Compound & Space group & Case & Functional & Remark & Result & lab value \\
\hline
BaCo2F6 & P-31m & - & DFT (PBEsol) & - & highest spin magnetic moment among all atomic sites 2.627 Bohr magnetons & - \\
BaSr2Fe2SnO9 & P-3m1 & - & PBEsol+SOC & - & highest spin magnetic moment among all atomic sites 3.097 Bohr magnetons; max. abs. orbital moment on a single atom 0.016 Bohr magnetons & - \\
CsCaMnCl6 & C2 & - & AM05 & - & highest spin magnetic moment among all atomic sites 3.634 Bohr magnetons & - \\
NiTeO4 & Imma & - & TASK & not the ground state & highest spin magnetic moment among all atomic sites 1.677 Bohr magnetons & - \\
RbLiRhF6 & P312 & - & r2SCAN meta-GGA & - & highest spin magnetic moment among all atomic sites 0.657 Bohr magnetons & - \\
Ni2Mo3O8 & P63mc & hydrogen incorporated on the oxygen sublattice (next to 2 Mo and 2 Ni), 1 in 16 & PBEsol+SOC & doubtful: the cells may differ in a second way, such as a distortion that only some of them made, so their differences needn't come from the stated change & highest spin magnetic moment among all atomic sites 1.467 Bohr magnetons; max. abs. orbital moment on a single atom 0.254 Bohr magnetons & - \\
Zn2Cr3O8(100) & C2/m & 9.5 Å film & PBEsol+SOC & - & highest spin magnetic moment among all atomic sites 2.027 Bohr magnetons; max. abs. orbital moment on a single atom 0.053 Bohr magnetons & - \\
MgMnAu2(110) & Fm-3m & 4.5 Å film & r2SCAN meta-GGA & doubtful: the result may have an error that comes from the set-up or the analysis & highest spin magnetic moment among all atomic sites 4.411 Bohr magnetons & - \\
RbEuAsS3 & P21/c & - & TASK & - & highest spin magnetic moment among all atomic sites 6.583 Bohr magnetons & - \\
La2CoNiO6 & R-3 & (11-20) surface, 8.1 Å film & HSE06 hybrid DFT & - & highest spin magnetic moment among all atomic sites 2.868 Bohr magnetons & - \\
In7GaP4As4 & R3m & neutral phosphorus-site vacancy (site 1 of 4), 48-atom cell & r2SCAN meta-GGA & - & highest spin magnetic moment among all atomic sites 0.086 Bohr magnetons & - \\
gamma-copper molybdate & - & - & SOGGA & - & highest spin magnetic moment among all atomic sites 0.561 Bohr magnetons & - \\
U2N2S & P-3m1 & - & HSE06 hybrid DFT & - & highest spin magnetic moment among all atomic sites 1.503 Bohr magnetons & ordered moment 1.3 μB (for U, 4.2 K) \\
Fe5Al4Si(110) & P4/mmm & 4.0 Å film & PBEsol+SOC & - & highest spin magnetic moment among all atomic sites 2.020 Bohr magnetons; max. abs. orbital moment on a single atom 0.065 Bohr magnetons & - \\
AgCuF3(100) & Pnma & 8.3 Å film & HISS & - & highest spin magnetic moment among all atomic sites 0.866 Bohr magnetons & - \\
AgCuF6 & P312 & neutral O interstitial, 24-atom cell & r2SCAN meta-GGA & doubtful & highest spin magnetic moment among all atomic sites 1.051 Bohr magnetons & - \\